CuGeAsTe (space group I212121) was studied in HSE06, where its computed band-gap energy equals 0.5 eV.